The point defect Irᵢ in alpha-quartz SiO₂ (charge 0, spin 1/2, about C1 symmetry, nucleus: Si with 4 O at 1.61 to 1.63 Å, 2.67 Å from the atom with the most spin) was studied in PBEsol on HSE06 geometries, where its local spin population from Voronoi analysis equals 0.001 electrons.